- tetragonal TaAg₂Cu₃ (space group P4mm): r2SCAN minimum optical phonon frequency ω_min at the Γ point (imaginary modes negative) 72.67 cm^-1
- orthorhombic MoCoRh₅Ge (space group Pmmm): r2SCAN minimum optical phonon frequency ω_min at the Γ point (imaginary modes negative) 93.03 cm^-1